Calculated properties

UFeGa5 in P4/mmm, +3% uniaxial strain along [110], other dimensions held by r²SCAN (remark: doubtful) => magnetic moment per atom 0.18 Bohr magnetons per atom
Pt3 Re1 S8 in #12 by rVV10 => magnetic moment per atom 0.16 Bohr magnetons per atom